Computed values

orthorhombic PtRb2Se2 in Immm, No. 71 / PET-OMat-S (machine-learned potential) / V/N 30.6 Å³ per atom
CdZn6S7 in R3m / MACE-MPA-0 (machine-learned potential) / V/N 21.0 Å³ per atom
rhombohedral CMgN2 in R-3m, No. 166 / PBEsol / V/N 10.8 Å³ per atom
monoclinic Na2Ni3 in C2/m, No. 12 / PET-OMat-S (machine-learned potential) / V/N 17.1 Å³ per atom